DFT results

- clean Cu(100) single-crystal surface, ordered monolayer of the amine C8H19N (R-NH2 → RNH2*, R = octyl), Γ = 3.94 molecules nm⁻², 1/cell: rev-vdW-DF2 no. of gauche bonds in tails 0 per cell, mean molecule–substrate bond count 1 per molecule, N–Cu adsorption bond length (N of the molecule, Cu of the surface) 2.13 angstrom
- rutile cell of 8 TiO2 formula units with 2 Ti replaced with Y and 1 O atom removed, (110)-oriented film constrained to the RuO2 lattice, most stable arrangement tested, Cm phase, ideal rutile frame with a ≤ b, single-domain state at fixed strain and 0 K: PBEsol (remark: the same calculation in r2SCAN+rVV10 missed its lab check; the rutile cell is partly reconstructed; for one orientation of the dopants; the cell is polar, so this may be a frozen ferroelectric's response; undoped rutile TiO2 comes out much too soft) smallest principal component of the static permittivity tensor 12.5, middle eigenvalue of ε_static 39.1, largest eigenvalue of the static dielectric tensor 45.9
- GaN, complex of the N self-interstitial and the N self-interstitial, charge +2, Cs symmetry, local vibrational mode: the highest of 8 found about its light atoms, shared by the defect's N and N: r2SCAN (remark: the defect has a further local mode, which wasn't calculated) fraction of the mode's kinetic energy on the other of the two defect N atoms 0.57, fraction of the mode's kinetic energy on one of the two N atoms of the defect 0.38, squared amplitude of the normalized mass-weighted eigenvector on one N atom at a distance of 1.34 Å from the defect N 0.05, inclination to the c axis of the motion of the other atom of the defect's nitrogen pair 18 degrees
- a shorted capacitor of polar (Pca21) Hf0.5Zr0.5O2 (001) between Mo(110) electrodes, 8 cation planes thick, ordered alloy, bcc Mo strained to fit the film, abrupt single-domain model, polarization counted from cubic fluorite, with 1/6 O added for each outermost cation at its top interface, at the top electrode: PBEsol on r2SCAN+rVV10 geometries (remark: the same calculation in r2SCAN+rVV10 missed its lab check; includes any change in the interface's bonding) change in electron Schottky barrier height on polarization reversal (P away from minus toward the electrode) -0.08 eV
- N replacing O at the 180° (100) DW in tetragonal-phase PbTiO3, a and b constrained to SrTiO3 substrate values, total defect charge q = -1, defect at x, y, z = (0.5, 0, 0.5) in the non-polar parent phase cell, one per 65 Å² of wall area, no bowing or kinks during wall motion: HSE06 on r2SCAN+rVV10 geometries (remark: not checked against measurements; uncorrected for its images' field, which can attract the wall; may not be converged with the cell's length) domain-wall step barrier through the defect, easier direction 0.394 eV, energy barrier for the DW to step through the point defect, hard direction of motion 0.395 eV, maximum cumulative energy rise as the domain wall passes the defect, easier direction 0.453 eV, highest overall energy barrier for domain-wall motion past the defect in the harder direction 0.455 eV
- gas-phase reaction AlCl2 → AlCl + Cl: ωB97M(2)//PBE0-D3(BJ) (remark: not checked against measurements) bond-breaking enthalpy at 298 K 283.4 kJ mol⁻¹
- gas-phase ion-pair formation e⁻ + Me2O → CH2OMe⁺ + H⁻ + e⁻, parent molecule: dimethyl ether: ωB97M-V//ωB97X-D3(BJ) (remark: not checked against measurements) 0 K thermochemical threshold energy 10.22 eV
- Au [Fm-3m, no. 225], substitutional Co on the Au site at the (111) intrinsic stacking fault: r2SCAN magnetic moment of the cobalt atom on the lattice site closest to the fault 2.04 μ_B, local magnetic moment on Co in the bulk-like region away from the fault 2.06 μ_B
- gas-phase reaction SiH3(OH) → SiH3 + OH: ωB97M(2)//PBE0-D3(BJ) (remark: not checked against measurements) bond-breaking enthalpy at 298 K 515.6 kJ mol⁻¹
- Ge(100)-(2×1), with one OH and one H on each dimer, and every OH on the same side of the row, loss peak (mostly the Ge-H stretch of GeH bonded to three Ge) in the infrared difference spectrum (after less before, reacting groups only, field normal to the surface, 20 cm-1 line width) of the step O-H* + HfCl4 → O-HfCl3* + HCl, 1.3 nm² cell: r2SCAN+rVV10 (remark: not checked against measurements; this method's intensities are noisy on Si and Ge, and weak ones by twofold or more; the product may have lower forms) IR int. loss (normalized per cell, height-matched single line) 68 km/mol
- amorphous SiO2 with 4.1 OH per 100 Å² of surface, tetrakis(tert-butoxo)hafnium adsorbed on a full inhibitor layer of acetic acid (bound by AcOH + OH* → C2H3O2* + H2O; 3.4 per nm²), less one molecule per cell,, cell footprint 1.45 nm²: r2SCAN+rVV10 (remark: not checked against measurements; one patch of a glass that a learned potential made; the slab has a lower form) non-dissociative adsorption energy (negative if bound) -1.13 eV
- bond scission of adsorbed Ti(CH3)Br3 that gives TiBr3* and CH3* on the Al-terminated (110) surface of Al3Ti: optB88-vdW//rev-vdW-DF2 (remark: the same calculation in rev-vdW-DF2 missed its lab check; a stray imaginary mode, so a lower structure may lie near; no saddle was found on the path) maximum energy along the proposed reaction path, relative to the adsorbed reactant 0.53 eV
- IrI2 on Ir(111): RPBE//rev-vdW-DF2 (remark: the same calculation in rev-vdW-DF2 missed its lab check) formation energy (reference species: Ir(s), HI(g), H2(g)) -1.16 eV
- RuCp2 adsorbed on β-Si3N4(0001) with 6.0 OH and 6.0 NH per nm², coverage 0.67 per nm², intact: r2SCAN+rVV10 (remark: the surface is metastable, as it has a lower form) adsorbate charge state from Bader charge analysis (net charge, electron gain negative) 0.07 e, vacuum level shift ΔE_vac due to adsorption -0.73 eV
- amorphous In-Ga-Zn-O (In:Ga:Zn = 5:1:3), O atom (bonded to 4 In at 2.15 to 2.22 Å) (the 2nd highest in coupling of 3 such), pristine, quenched model 1: r2SCAN (remark: such values missed their lab check; a learned potential made the glass) ¹⁷O NMR quadrupolar coupling parameter C_Q -2.09 MHz, η (EFG) 0.58
- amorphous gallium-zinc oxide (1:5 Ga:Zn), O atom (bonded to 4 Zn; 2.99 Å from the defect) at an O vacancy (charge 0; the missing O was bonded to 4 Zn; nearest metals Zn at 1.6 Å, Zn at 1.7 Å, Zn at 1.7 Å, Zn at 1.9 Å and Zn at 3.7 Å): r2SCAN (remark: not checked against measurements; a learned potential made the glass; with the core hole its sign may differ) initial-state ΔBE(O 1s) vs. the O mean in the defect-free film 0.21 eV, initial-state chemical shift of the O 1s XPS binding energy from the same atom's defect-free value 0.04 eV
- one Ag atom on free-standing monolayer 1T-HfSe2 with two Se vacancies, one in each face and as close as they can be: RPBE on r2SCAN+rVV10 geometries (remark: not checked against measurements; the empty opening is metastable; leaving the opening costs more) Eb for penetration through the sheet, from the landing site 1.25 eV
- h-BN [P6_3/mmc, no. 194], complex of interstitial H and interstitial H, at the measured lattice, charge -1, spin 1/2, about C2h symmetry, nucleus: N with 3 B at 1.43 to 1.50 Å, 2.14 Å from the atom with the most spin, mean of 2 alike: r2SCAN on HSE06 geometries (remark: this charge is never the stable one; in a test radical the isotropic part was over 25% off the all-electron value) isotropic part of the nitrogen-14 hyperfine tensor -0.28 MHz, axial part b of the ¹⁴N hyperfine interaction (A∥ = a_iso + 2b) 0.88 MHz
- gaseous tBuCHO, name: 2,2-dimethylpropanal: binary-encounter-Bethe (BEB) theory on Hartree-Fock orbitals with an ωB97M-V threshold (remark: not checked against measurements) total electron impact ionisation cross-section at 70 eV 13.3 Å², total electron impact ionisation cross-section at 100 eV 13.3 Å², total electron impact ionisation cross-section at 200 eV 10.8 Å², total electron impact ionisation cross-section at 500 eV 6.43 Å², total electron impact ionisation cross-section at 1000 eV 3.92 Å²
- uncovered (0001) face of ruthenium, reacted HBr (split into Br (on Ru) and H (on Ru)), θ = 0.99 nm⁻²: r2SCAN on r2SCAN+rVV10 geometries (remark: other products may be lower) work function with the adsorbate present 4.90 eV
- amorphous In-Ga-Zn-O (In:Ga:Zn = 1:3:6), O atom (of a hydroxyl; neighbours Ga at 1.89 Å (which has 3 O), Ga at 1.95 Å (4 O); H at 0.988 Å; 0.99 Å from the defect) at an O vacancy holding two H (charge +2; as one H on metal and a hydroxyl; the missing O was bonded to 1 Ga and 3 Zn; nearest metals Ga at 1.7 Å, Zn at 2.0 Å, Zn at 2.1 Å, Zn at 2.4 Å and Ga at 3.3 Å): r2SCAN (remark: such values missed their lab check; a learned potential made the glass; includes a lasting rearrangement of the glass) ¹⁷O NMR quadrupolar coupling parameter C_Q 7.00 MHz, η (EFG) 0.42
- the gas-phase dissociative ionization e⁻ + Zr(CF3)Cl3 → ZrCl3 + CF3⁺ + 2 e⁻: PBE0-D3(BJ)//ωB97X-D3(BJ) (remark: not checked against measurements) 0 K thermochemical threshold energy 11.74 eV
- isolated slab with 5 metal-atom layers built from bulk P21/c ZrO2 in the (111) orientation, 3 HCl adsorbed on each surface per 49 Å² cell: r2SCAN+rVV10 (remark: not checked against measurements) surface energy γ (mean of both faces, relative to the crystal and free HCl at 0 K) 0.05 J/m2, formation energy relative to monoclinic P21/c bulk and gas-phase HCl at 0 K 14.1 meV per cation, ΔE per adsorbed HCl with respect to the clean film (negative when adsorption is favored) -1.561 eV
- wurtzite AlN co-doped with Zn (16.7% of cation sites) and Zr (16.7% of cation sites), (0001) film, +1% epitaxial strain, one Al32Zn8Zr8N48 SQS supercell: PBEsol (remark: not checked against measurements) open-circuit LA velocity along c, vL^D 7.97 km s⁻¹
- Mo3Si [Pm-3n, no. 223], isolated [100] nanowire with a diameter of 0.48 nm, made, 6 atoms per unit cell, composition Mo4Si2, T = 300 K, transport along the wire axis: PBEsol on rescaled r2SCAN geometries (remark: not checked against measurements) ballistic Landauer conductance at μ − EF = -0.2 eV 3.46 G₀, ballistic Landauer conductance at μ − EF = -0.1 eV 0.649 G₀, ballistic Landauer conductance at μ − EF = +0.1 eV 0.655 G₀, ballistic Landauer conductance at μ − EF = +0.2 eV 2.47 G₀
- surface reaction MoCl4_ads → MoCl3_ads + Cl_ads on single-crystal Mo(321): harmonic transition-state theory on r2SCAN+rVV10//rev-vdW-DF2 (remark: the same calculation in rev-vdW-DF2 missed its lab check on barriers; it probably has a faster way to split; a reactant or product has no intact minimum; further bonds break past the saddle) log10 kf(200 °C) in s⁻¹ 11.9, log10 kf(300 °C) in s⁻¹ 12.0, log10 kf(400 °C) in s⁻¹ 12.0, log10 of the reaction probability per gas-surface collision at 300 °C 0.0
- gas-phase dissociative electron attachment e⁻ + i-C3F7OCH3 → (CF3)2CFOCH2 + H⁻, parent molecule: heptafluoroisopropyl methyl ether: B2GP-PLYP-D3(BJ)//ωB97X-D3(BJ) (remark: not checked against measurements) 0 K thermochemical threshold energy 3.65 eV
- polar orthorhombic (Pca21) ZrO2 with Al on 6.25% of the cation sites and compensating vacancies on 1.56% of the O sites, (001) layer strained biaxially by -3%, random alloy modelled by a single Zr30Al2O63 SQS, no domain walls, long axis as 1 and polarization direction as 3, fluorite taken as the nonpolar reference: r2SCAN (remark: not checked against measurements; functionals disagree widely) piezoelectric modulus e33 -0.18 C/m2
- hydrogen-passivated silicon (110) surface, reaction SnCl4(g) + H* → SnCl3* + HCl(g) (exchange with a surface group; the two bonds swap partners) at a surface Si atom, cell cross-section 1.25 nm² parallel to the surface: transition-state theory on rev-vdW-DF2//r2SCAN+rVV10 (remark: not checked against measurements) log10 of the number of barrier crossings per second per free site from the gas at 1 Torr, 400 °C -8.2, log10 of the number of barrier crossings per second per free site from the gas at 1 Torr, 600 °C -5.8, log10 of the number of barrier crossings per second per free site from the gas at 1 Torr, 800 °C -4.2, log10 of the number of barrier crossings per second per free site from the gas at 1 Torr, 1000 °C -3.1, log10(k/s⁻¹) from the adsorbed state at 400 °C 0.9, log10(k/s⁻¹) from the adsorbed state at 600 °C 3.7
- CsCl-type NiAl(110) surface with an annealed, randomly deposited O coverage of 4.3 nm⁻², mean over 2 configurations, 93 Å² surface unit cell: r2SCAN (remark: not checked against measurements) fraction of reflected electrons with conserved in-plane wavevector 0.36, proportion of electrons scattered into another band on reflection 0.11
- O atom loss from gaseous PtOCl to form PtCl: CCSD(T)//ωB97X-D3(BJ) (remark: not checked against measurements; some of this molecule's thresholds have a large triples correction; a ground state's spin is unsure) ΔE_diss(0 K) 4.08 eV
- reduced-density amorphous InGaZnO4 (ρ = 5.53 g cm⁻³), O atom (bonded to 1 In, 1 Ga and 1 Zn; 3.42 Å from the defect) at interstitial H (charge +1; as a hydroxyl; nearest metals Zn at 2.5 Å, In at 2.6 Å, In at 2.6 Å, In at 2.7 Å and Ga at 2.9 Å): LAK on r2SCAN geometries (remark: such values missed their lab check; a learned potential made the glass) ¹⁷O NMR quadrupolar coupling parameter C_Q 4.52 MHz